Simulation summary

[r2SCAN+rVV10] (2×2)-O/Ru(0001) (0.25 ML, hcp hollow), surface Ru atom (bonded to 9 Ru, and to O of the adsorbate; 1.1 Å below the adsorbate-free surface's top heavy atom) beside intact adsorbed AlMe2(OiPr), adsorbed at a surface density of 0.99 × 10¹⁴ per cm²: shortest Ru-Ru bond distance = 2.60 Å, maximum bond distance r_max(Ru–Ru) = 2.75 Å, d(Ru–O_ads) = 2.16 Å